DFT results

According to LDA, VZn2Al in P4/mmm, No. 123 ((100) in-plane biaxial strain of -2%) has a lowest zone-centre optic mode frequency (negative when imaginary) of 176.7 cm⁻¹. According to LDA, CdI2-type SnSe2 (at 4 GPa) has a lowest zone-centre optic mode frequency (negative when imaginary) of 149.7 cm⁻¹. According to GFN1-xTB (tight binding), Ga2AlAs3 in P3m1, No. 156 ((10-10) plane strained biaxially by -2.4%, remaining dimensions unchanged) has a lowest zone-centre optic mode frequency (negative when imaginary) of 38.28 cm⁻¹. According to WC, CaGa2P2 in P63/mmc, No. 194 (at 3 GPa) has a lowest zone-centre optic mode frequency (negative when imaginary) of 53.55 cm⁻¹. At the GFN1-xTB (tight binding) level, ordered In0.5Ga0.5N in P3m1, No. 156 ((10-10) in-plane biaxial strain of +1.5%) shows a lowest zone-centre optic mode frequency (negative when imaginary) of 79.96 cm⁻¹. At the PET-OMat-S (machine-learned potential) level, Nb3VC2 in P3m1 (+2.4% shear strain between [0001] and [11-20]) shows a lowest zone-centre optic mode frequency (negative when imaginary) of 43.21 cm⁻¹. According to MACE-MPA-0 (machine-learned potential), CdPbSe2 in R-3m, No. 166 has a lowest zone-centre optic mode frequency (negative when imaginary) of 44.89 cm⁻¹. At the r2SCAN level, Y4Bi3Sb in Pm-3m, No. 221 (applied [110]–[001] shear of +4.5%) shows a lowest zone-centre optic mode frequency (negative when imaginary) of 51.74 cm⁻¹. According to PBE, La3InSi in Pm-3m has a lowest zone-centre optic mode frequency (negative when imaginary) of 14.66 cm⁻¹. At the PBEsol level, ordered Ge0.5Sn0.5O2 in Cmmm, No. 65 (-3% [010] uniaxial strain) shows a lowest zone-centre optic mode frequency (negative when imaginary) of 104.9 cm⁻¹. According to PBEsol, Cu2ScAlO4 in P2/m has a lowest zone-centre optic mode frequency (negative when imaginary) of 56.07 cm⁻¹, an ε∞ (isotropic average) of 6.005 and an isotropically averaged refractive index n(λ → ∞) of 2.451. According to PBE, α-NiS in P63/mmc (+1.2% biaxial strain in the (0001) plane) has a lowest zone-centre optic mode frequency (negative when imaginary) of 69.00 cm⁻¹. At the LDA level, ZnTe in P6422 (+1.5% biaxial strain in the (0001) plane) shows a lowest zone-centre optic mode frequency (negative when imaginary) of 41.65 cm⁻¹. At the BLYP level, MnZn3 in Pm-3m, No. 221 (remark: not the ground state) shows a lowest zone-centre optic mode frequency (negative when imaginary) of 172.3 cm⁻¹. At the MACE-MPA-0 (machine-learned potential) level, MnCoNi6 in P4/mmm shows a lowest zone-centre optic mode frequency (negative when imaginary) of 143.4 cm⁻¹. According to r2SCAN, a 2D sheet of PbI2 has a lowest zone-centre optic mode frequency (negative when imaginary) of 54.72 cm⁻¹.